1. 1.3×10²¹ cm⁻³ Mg-doped SiC (polytype 4H, P63mc, C-site dopant fraction 2.78%), periodic array of neutral dopants, site beside 4 Si (quasi-cubic), at the undoped r2SCAN lattice, site symmetry 1, no spin-orbit coupling: TASK on r2SCAN geometries (remark: not checked against measurements; another form is close in energy, and other methods may prefer it) calculated mean energy of the second-lowest impurity band in the gap (above the valence band edge) 1.99 eV, calculated bottom of the second-lowest impurity band in the gap (above the valence band edge) 1.84 eV, calculated top of the second-lowest impurity band in the gap (above the valence band edge) 2.14 eV, filling of the second-lowest impurity band in the gap 100 %, share on Mg of the second-lowest impurity band in the gap 2 %, share on Mg's neighbors of the second-lowest impurity band in the gap 34 %
2. MgZnO2 (Pmc21) with Sn on 12.5% of the Mg sites (2.6×10²¹ cm⁻³), ordered alloy, periodic array of neutral dopants, at the undoped r2SCAN lattice, no spin-orbit coupling: HSE06 on r2SCAN geometries (remark: not checked against measurements; the host is distorted throughout the cell) calculated mean energy of the second-lowest impurity band in the gap (above the valence band edge) 1.92 eV, calculated bottom of the second-lowest impurity band in the gap (above the valence band edge) 1.46 eV, calculated top of the second-lowest impurity band in the gap (above the valence band edge) 2.03 eV, filling of the second-lowest impurity band in the gap 100 %, share on Sn of the second-lowest impurity band in the gap 35 %, share on Sn's neighbors of the second-lowest impurity band in the gap 50 %